DFT results

gaseous SeS2, name: selenium disulfide; ωB97X-D3(BJ); zero-point energy 0.075 eV
gaseous CuI⁺, doublet, cation of: copper monoiodide; ωB97X-D3(BJ); zero-point energy 0.013 eV; harmonic wavenumber 214 cm-1
gaseous GeF2I2⁺, doublet, cation of: difluorodiiodogermane; ωB97X-D3(BJ); zero-point energy 0.175 eV; lowest harmonic wavenumber 93 cm-1; highest harmonic wavenumber 816 cm-1
gaseous Ge(OH)(dmamp)⁻, doublet, rearranged, anion of: (1-dimethylamino-2-methyl-2-propoxo)(hydroxo)germanium; ωB97X-D3(BJ) (remark: the ion is at best metastable); zero-point energy 5.778 eV
gaseous Mo(EtCp)2H, name: bis(ethylcyclopentadienyl)hydridomolybdenum; ωB97X-D3(BJ); zero-point energy 7.946 eV
gaseous CoCl2(PMe3), name: dichloro(trimethylphosphine)cobalt; ωB97X-D3(BJ); zero-point energy 3.201 eV
gaseous Co(MeCp)H⁻, triplet, anion of: hydrido(methylcyclopentadienyl)cobalt; ωB97X-D3(BJ); zero-point energy 3.106 eV
gaseous Ta(NEtMe)2, name: bis(ethylmethylamido)tantalum; ωB97X-D3(BJ); zero-point energy 6.026 eV
gaseous BF3(NH3)⁺, doublet, in loosely held pieces, cation of: amminetrifluoroboron; ωB97X-D3(BJ); zero-point energy 1.274 eV; lowest harmonic wavenumber 39 cm-1; highest harmonic wavenumber 3560 cm-1
gaseous As(tBu)Cl2⁻, doublet, anion of: (tert-butyl)dichloroarsine; ωB97X-D3(BJ); zero-point energy 3.367 eV
gaseous ZnMe(OH), name: hydroxo(methyl)zinc; ωB97X-D3(BJ); zero-point energy 1.318 eV; lowest harmonic wavenumber 110 cm-1; highest harmonic wavenumber 3927 cm-1
gaseous TeMe(NHMe)⁺, doublet, cation of: methyl(methylamido)tellurium; ωB97X-D3(BJ); zero-point energy 2.482 eV
gaseous Zr(CH2Ph)Cl3⁺, doublet, rearranged, cation of: (benzyl)trichlorozirconium; ωB97X-D3(BJ); zero-point energy 3.332 eV
gaseous TeMeCl⁻, doublet, anion of: chloro(methyl)tellurium; ωB97X-D3(BJ); zero-point energy 1.006 eV; lowest harmonic wavenumber 82 cm-1; highest harmonic wavenumber 3189 cm-1
gaseous TaF4(NH2)⁺, doublet, cation of: amidotetrafluorotantalum; ωB97X-D3(BJ); zero-point energy 0.908 eV; lowest harmonic wavenumber 70 cm-1; highest harmonic wavenumber 3535 cm-1
gaseous GeMe3Br, name: bromotrimethylgermane; ωB97X-D3(BJ); zero-point energy 3.037 eV